Calculated properties

Compound & Theory & Longest Br-Si bond length in the adsorbate [angstrom] \\
\hline
adsorbed SiBr$_{4}$ on Si-terminated tetragonal MoSi$_{2}$(112) & rev-vdW-DF2 & 2.23 \\